DFT results

r2SCAN+rVV10 predicts that cubic InSb(100) covered by tetragonal TiAlN2(001) [rock salt (100)] (remark: this method failed a lab check: work of separation) has an interface separation energy of 1.16 J/m^2.